First-principles data

Formula & System & Functional & ZPE correction to E$_a$ (adsorbed state → TS) [eV] & Vibrational zero-point correction to the saddle-point energy relative to the infinitely separated reactants [eV] & Zero-point vibrational energy (ZPVE) correction to the coadsorption energy of the two unreacted molecules [eV] & Change in zero-point energy from isolated reactants to isolated products [eV] \\
\hline
β-Si3N4(0001) with 6.0 Si-H and 6.0 NH per nm² & etch step (*N)2(*NH)SiH + HF(g) + HF(g) → (*N)(*NH)SiHF + *NH + HF(g) (HF breaking the Si-N back bond (to *N), with a second HF as the proton's relay), 1.50 nm² cell & r²SCAN+rVV10 & 0.04 & 0.20 & 0.16 & 0.12 \\